| crystal | symmetry | case | method | remark | result |
|---|---|---|---|---|---|
| Na3TaNb2O9 | Amm2 | - | MACE-MPA-0+D3(BJ) (machine-learned potential) | - | formation energy per atom -2.68 eV atom⁻¹ |
| Mn2SbPSe6 | R3 | nanosheet, number of layers: 1 | rVV10 | doubtful | work function 4.65 eV |
| Ti5Te2Se2 | C2/m | - | DFT (PBEsol) | - | unit-cell parameter a 13.78 Å; unit-cell edge length b 3.539 Å; cell length c 9.548 Å; mass density 6.366 g cm⁻³; mean NN distance 2.616 Å; conventional unit cell angle β 133.0 deg |
| Al6As3SbP2 | Cm | - | DFT (PBEsol) | doubtful | hole conductivity effective mass (directional harmonic mean) 0.280 m₀ |